Calculated properties

When rhombohedral Ba-Sr-Ni compound Ba₆Sr₈Ni (112̄0) [R3̄] (11.3 Å thick) is calculated with BEEF-vdW, the work function is 2.54 eV.

When the (010) surface of Mg4La2PtCu [Amm2] (10.8 Å film) is calculated with optB86b-vdW, the work function is 3.41 eV.